Calculated properties

Calculations on CuVO(SeO3)2 (space group P21/c, monoclinic) with r2SCAN+U yield a shear modulus μ of 21 GPa and a Young modulus of 51 GPa.

With HSE06, on the structure from r2SCAN, of the electrons alone, at long wavelengths, we obtain for Na2ZnO2 (space group P21/c, monoclinic) a Δn (HSE06) of 0.031 and a n (HSE06) of 1.736.

Calculations on NaCuTe (space group P4/nmm, tetragonal) with HSE06 hybrid DFT yield a calculated lowest direct bandgap of 1.68 eV.

With r2SCAN meta-GGA, we obtain for Ni3Si (space group Pm-3n) a volume per atom of 10.7 Å3/atom.

With r2SCAN+U, we obtain for the (110) surface of MnTeO3 (space group Pnma) a specific surface energy of 0.47 J m-2.

With r2SCAN meta-GGA, we obtain for Ti2Mo2C3 (space group C2/m, monoclinic) a ρph(300 K) along the most conductive axis of 17.70 μΩ cm.

With r2SCAN meta-GGA, we obtain for Ba3Sc2Cr2As2O5 (space group I4/mmm, tetragonal) a volume per atom of 17.9 Å3/atom.

Calculations on MgTeO4 (space group P21/c, monoclinic) with Meep, on r2SCAN with the gap of HSE06 yield a metalens zone efficiency at 532 nm of 21 %.

With r2SCAN+rVV10, we obtain for BaAl2Se4 (space group Cccm, orthorhombic) a bulk elastic modulus of 33 GPa.

With r2SCAN meta-GGA, we obtain for the (101) surface of ordered Mg0.5Hg0.25Cd0.25S (space group I-42m, tetragonal) a specific surface energy of 0.66 J m-2.

Calculations on Ba4Nb25O40 (space group P2/m, monoclinic) with DFT (PBEsol) yield a magnetic moment per atom of 0.00 Bohr magnetons per atom.

Calculations on SrFeSbO5 (space group Pbam) with HSE06, on the structure from r2SCAN, of the electrons alone, at long wavelengths yield a refractive index n of 1.960 and a birefringence Δn of 0.188.

Calculations on rock-salt HfN (space group Fm-3m) with linear response in r2SCAN yield an electron-phonon coupling constant λ (r2SCAN) of 0.96.

With r2SCAN+rVV10, with HSE06's ε∞, we obtain for Mg4MnSe5 (space group I-4, tetragonal) a maximum zone-center phonon frequency with LO-TO splitting of 337 cm⁻¹.

With r2SCAN meta-GGA, we obtain for WAl (space group Pm-3m) (remark: the magnetic order is undecided) a magnetic moment per atom of 0.00 Bohr magnetons per atom.

With phonons at Γ and the response to a field (r2SCAN), we obtain for Y2BeO4 (space group Pnma) a static relative permittivity supplied to AMSET of 13.0 and an effective polar optical phonon energy of 65 meV.

Calculations on Hf3BeN (space group Cmcm, orthorhombic) with r2SCAN meta-GGA yield an E_form of -0.93 eV/atom.

With a photodiode's simulation (drift-diffusion, with HSE06's gap and carriers and r2SCAN+rVV10's spectrum), we obtain for InAsSe (space group Pm, monoclinic) (wavelength: 850, thickness: 600, diameter: 5, bias: 1.2, gap: HSE06, bands: hse06) a quantum efficiency at a wavelength of 850 nm of 0.00 % and a bandwidth-efficiency product (BEP) of 0.00 GHz.

With r2SCAN+rVV10, we obtain for Hf2Ti2C3 (space group C2/m) a calculated electronic band gap of 0.00 eV.

With HSE06 hybrid DFT, we obtain for 4H-SiC (space group P63mc) a magnetic moment per atom of 0.00 Bohr magnetons per atom.

Calculations on the (105) surface of Fe3Pd8 (space group I4/mmm) with r2SCAN meta-GGA yield a specific surface energy of 1.81 J m-2.

Calculations on RaGeO3 (space group R-3m, rhombohedral) with HSE06 hybrid DFT yield a calculated electronic band gap of 3.21 eV.

Calculations on Al2SnTe (space group I-42d, tetragonal) with AMSET without the carriers' screening of phonons (r2SCAN's bands fitted to HSE06's, with spin-orbit coupling) yield a ratio of POP to total scattering rate for holes in the pristine crystal at T = 900 K of 83 %, a p-type power factor anisotropy at 900 K (AMSET, best-axis peak over worst-axis value at the same doping) of 1.3, a peak thermoelectric power factor (PF) for holes along the most favorable axis calculated with AMSET at 900 K of 44.0 μW/(cm K²), a hole conductivity σp from AMSET (10¹⁹ holes/cm³, 900 K) of 48 S/cm and a μh (p = 10¹⁹ cm⁻³, 900 K, AMSET) of 30 cm2/V·s.

Calculations on the (12-1) surface of LaY3Sc4O12 (space group Pm, monoclinic) with r2SCAN meta-GGA yield a specific surface energy of 1.32 J m-2.

With r2SCAN meta-GGA, we obtain for LaScTeO6 (space group P-31c, trigonal) a bulk elastic modulus of 134 GPa.

With r2SCAN meta-GGA, we obtain for La3In4Ge (space group I4/mcm, tetragonal) a ρph(300 K) along the best-conducting direction (r2SCAN) of 159.90 μΩ cm, a r2SCAN electrical resistivity anisotropy ratio (max/min) of 1.02, a phonon contribution to the resistivity at 77 K (Ziman formula, r2SCAN meta-GGA) of 34.33 μΩ cm, a r2SCAN relative temperature coefficient of the electron-phonon resistivity, d(ln ρ)/dT, at 300 K of 0.343 % per K, a Drude relaxation time at 300 K (r2SCAN) of 6.2 fs and a plasma energy ħω_p (r2SCAN) of 2.22 eV.

Calculations on Lu2O2(O2) (space group C2/m, monoclinic) (temperature: 300, mass of: Lu, mass: 87.6) with Boltzmann equation in r2SCAN, with Lu's mass set to 87.6 yield a directionally averaged κL at 300 K from the r2SCAN phonon BTE with one element's mass altered of 22.36 W/(m K), a phonon thermal conductivity κph in the highest-κ direction at 300 K, from the Boltzmann equation with r2SCAN and a modified mass for one element of 24.33 W/(m K), a κ_lat along the lowest-conductivity axis (T = 300 K, BTE, r²SCAN, mass of one atomic species changed) of 19.59 W/(m K), a κL,max/κL,min at 300 K (r²SCAN, BTE, mass of one element modified) of 1.24, a κ_lat (avg., isotopically pure, 300 K, r2SCAN-BTE, mass of one element modified) of 22.38 W/(m K) and a mean phonon Γ/ω at 300 K (r2SCAN BTE, atomic mass of one species altered) of 0.94 %.

Calculations on ordered CuGa0.5Al0.5O2 (space group P-3m1, trigonal) (temperature: 300, bands: hse06, carriers: holes, doping: 19) with perturbation theory (r2SCAN) yield a high-frequency dielectric constant ε∞ used in the AMSET calculation of 5.4.

With Boltzmann equation in PBEsol, we obtain for Ga2AlN3 (space group Cmc21, orthorhombic) (temperature: 300, grain: 20) a PBEsol-BTE ⟨κ_lat⟩ at 300 K of 111.75 W/(m K), a phonon thermal conductivity κph in the direction where it is lowest, from the Boltzmann equation with the PBEsol functional at 300 K of 105.48 W/(m K), a lattice thermal conductivity anisotropy κ_max/κ_min at 300 K (PBEsol, BTE) of 1.11, a PBEsol-BTE average phonon linewidth normalized by frequency at 300 K of 0.35 %, a κC/(κP + κC) at T = 300 K (PBEsol phonon BTE) of 0.11 % and a directionally averaged κL at 300 K for 20 nm grains from the PBEsol phonon BTE of 9.73 W/(m K).

Calculations on CoZr2Se4 (space group C2/m, monoclinic) with r2SCAN meta-GGA yield an E_form of -1.27 eV/atom.

With time-dependent r2SCAN, we obtain for fcc Rh a main EELS peak energy (TDDFT) of 33.8 eV.

With HSE06 hybrid DFT, we obtain for ordered HgTe0.75S0.25 (space group P-4m2, tetragonal) a ρ of 7.69 g cm⁻³ and an E_hull (compound itself excluded from the hull) of 23 meV/atom.